Within MACE-MPA-0 (machine-learned potential), Ta2HfNbV2C4 (Pc) (2 + 2 superlattice) is found to have a formation energy of -0.53 eV/atom.

rock-salt AgCl (Fm3̄m, cubic) was studied in r²SCAN (remark: doubtful: it includes the strain energy of another functional's geometry), where its formation energy equals -0.63 eV/atom. Experiment gives it a formation enthalpy of -0.6581 eV/atom (cubic, 298 K).